Hf4Ti4CN7 (Amm2, #38), under 5 GPa by PBE => DOS near EF (about ±0.4 eV) 0.326 states/eV per atom
Pd5La (P6/mmm, #191), (0001) plane strained biaxially by +3%, remaining dimensions unchanged by PBE => DOS near EF (about ±0.2 eV) 0.911 states/eV per atom, energy difference ΔE with respect to the unstrained lattice 27.41 meV/atom, direction-averaged in-plane stress σip (positive for tension) 7.129 GPa
PtSn4S10 (P-3m1, #164), lattice fixed to that of Sn4PtSe10 by HSE06 => calculated minimum vertical band gap 1.507 eV
alpha-Pt2Si, (110) plane strained biaxially by +2.4%, remaining dimensions unchanged by WC => DOS near EF (about ±0.2 eV) 0.262 states/eV per atom, mean carrier speed at the Fermi energy 10.32 10⁵ m/s
CeYCo6B4 (P6/mmm) by PBEsol => DOS near EF (about ±0.4 eV) 0.584 states/eV per atom
CdNi3Ge4S8 (Pm, #6) by PBE => cell volume per atom 22.4 Å^3/atom
ordered W0.75Mo0.25STe (Pm, #6) by r2SCAN+D3(BJ) => formation energy per atom -0.43 eV/atom
Ga6PAs5 (P3m1) by MACE-MPA-0+D3(BJ) (machine-learned potential) => cell volume per atom 22.5 Å^3/atom
hedenbergite (FeCaSi2O6), under uniaxial strain of -1.5% in the [001] direction by PBEsol+U => largest on-site spin moment 3.678 μ_B
ordered ScIn0.5Al0.5O3 (R3, #146) by PBE => formation energy per atom -2.84 eV/atom
ordered PbZr0.5Ti0.5O3 (R3m, #160) by PBE+U => calculated minimum vertical band gap 2.904 eV
PbSe2O5 (P21/c, #14) by HSE06@PBE => calculated minimum vertical band gap 4.557 eV